Q: What does HSE06 hybrid DFT give for Ni_Ti in anatase titanium(IV) oxide (space group I4_1/amd) (charge -1, spin 1/2, about D2d symmetry, nucleus: Ti with 6 O at 1.85 to 1.99 Å, 3.75 Å from the atom with the most spin, mean of 4 alike) (remark: hardly checked against measurements for such a metal)?
A: The ⁴⁷Ti Fermi contact term a_iso is -0.75 MHz and the dipolar hyperfine constant T for ⁴⁷Ti (A∥ = a_iso + 2T) is -0.29 MHz.